Simulation summary

Calculations on W2Al [P63/mmc] with HSE06 yield a volume per atom of 15 Å³ per atom.

Calculations on Rb₄BeP₂ [R3̄m] with PBEsol yield a calculated energy band gap of 0.9 eV.

With HSE06, we obtain for Ti₂MoRu [P4/mmm] a Debye temperature from elastic wave velocities of 437.7 K.

Calculations on Au₂CdGeSe₂S₂ [P1] with rev-vdW-DF2 yield an electron effective mass of 0.52 m0.

Calculations on ZrAgGa₂ [P4/mmm] (under 3 GPa) with PBEsol yield a volume per atom of 17 Å³ per atom.

Calculations on MAX-phase Mo₂GaC (under biaxial strain of +1% in the (0001) plane) with LDA yield an electronic density of states near the Fermi level (within about 0.2 eV) of 0.557 states/eV per atom, a strain-induced change in total energy of 1.721 meV/atom and an average in-plane stress (tensile positive) of 2.164 GPa.

With r2SCAN, we obtain for Sr₂InSi [C2] a cell length a of 4.820 Å, a b-axis length of 12.02 Å, a lattice parameter c of 4.431 Å, a crystal density of 4.117 g/cc, an average nearest-neighbor distance of 3.071 Å and a mean bond length at the In site for 2-fold coordination of 2.753 Å.

With PBEsol, we obtain for CdBe₃S₃Se [Pmm2] (under uniaxial strain of +1.5% in the [100] direction) a strain-induced change in total energy of 1.287 meV/atom and a uniaxial normal stress (compression negative) of 1.690 GPa.

Calculations on Ir7Al [Fm-3m] with r2SCAN yield a resistivity ρ at 300 K of 9 micro-ohm cm.

With HSE06, we obtain for KVCl₆ [R3̄] a calculated minimum direct band gap of 2.016 eV.

With r2SCAN+D3(BJ), we obtain for C2H2O4 [P21/c] (at 3 GPa) a lowest q = 0 optical phonon frequency ν_opt (minus sign if imaginary) of 103.1 cm^-1.

Calculations on aluminum phosphate [P2₁] (under biaxial strain of +2.4% in the (001) plane) with HSE06 (remark: without LO-TO splitting) yield a highest optical phonon frequency at Γ of 1283 cm^-1.

With LDA, we obtain for Co₂NiSn₃ [C2/m] (remark: doubtful: it includes the strain energy of another functional's geometry) a ΔH_f of 0.2 eV atom⁻¹.

With r2SCAN, we obtain for SnN2 [Pa-3] a G_Hill of 158.6 GPa, a Young's modulus (Voigt–Reuss–Hill average) of 380.8 GPa, a single-crystal elastic constant C11 of 413.8 GPa, a single-crystal elastic constant C12 of 111.3 GPa and a single-crystal elastic constant C44 of 163.6 GPa.

With GAM, we obtain for chalcopyrite magnesium silicon nitride [I4̄2d] (under uniaxial strain of +1.5% in the [110] direction) a volume per atom of 11 Å³ per atom.

With LDA, we obtain for Zn₃Al₂S₅Se [R3] (under biaxial strain of -1.5% in the (0001) plane, other dimensions fixed) a calculated minimum direct band gap of 2.299 eV.